{"compound": "ordered Ga0.5Al0.5Sb", "space_group": "C222", "method": "rev-vdW-DF2", "ΔEf [eV atom⁻¹]": 0.03}
{"compound": "Ga3Ni2RhZr3", "space_group": "P-62m", "method": "GGA-PBEsol", "ΔEf [eV atom⁻¹]": -0.74}
{"compound": "Cu12WZn2", "space_group": "C2/m", "method": "HSE06", "remark": "doubtful: it includes the strain energy of another functional's geometry", "ΔEf [eV atom⁻¹]": 0.18}
{"compound": "Ga2CrTi2", "space_group": "P4/mbm", "method": "MACE-MPA-0 (machine-learned potential)", "ΔEf [eV atom⁻¹]": -0.24}
{"compound": "Fe7Co2", "space_group": "P-3m1", "method": "r²SCAN", "ΔEf [eV atom⁻¹]": -0.12}
{"compound": "MgGePAs", "space_group": "I212121", "method": "HSE06", "ΔEf [eV atom⁻¹]": -0.36}
{"compound": "MgCs2Br4", "space_group": "I4/mmm", "method": "HSE06", "ΔEf [eV atom⁻¹]": -1.88}
{"compound": "ZrW2O8", "space_group": "P-3m1", "method": "mBEEF", "remark": "doubtful: it includes the strain energy of another functional's geometry", "ΔEf [eV atom⁻¹]": -2.70}
{"compound": "Sn2CaSr3O8", "space_group": "Amm2", "method": "r²SCAN", "ΔEf [eV atom⁻¹]": -2.65}
{"compound": "TiMn2S4", "space_group": "C2/m", "method": "SevenNet-l3i5 (machine-learned potential)", "ΔEf [eV atom⁻¹]": -0.87}
{"compound": "InAlS2Se", "space_group": "Cmc21", "system": "sheet, 1 layer", "method": "r²SCAN+D3(BJ)", "ΔEf [eV atom⁻¹]": -0.95}
{"compound": "GaAl3NPAs2", "space_group": "Cm", "method": "GGA-PBEsol", "ΔEf [eV atom⁻¹]": -0.51}
{"compound": "Ag4Ni5CoRh2", "space_group": "P1", "method": "GGA-PBEsol", "ΔEf [eV atom⁻¹]": 0.21}
{"compound": "Hg3Pd4Ta2", "space_group": "C2/m", "method": "mBEEF", "remark": "doubtful: it includes the strain energy of another functional's geometry", "ΔEf [eV atom⁻¹]": -0.06}
{"compound": "NbTa2ZrN4", "space_group": "P-6m2", "method": "HSE06", "remark": "doubtful: it includes the strain energy of another functional's geometry", "ΔEf [eV atom⁻¹]": -1.35}
{"compound": "DySBr", "space_group": "Pmmn", "method": "r²SCAN+D3(BJ)", "ΔEf [eV atom⁻¹]": -2.40}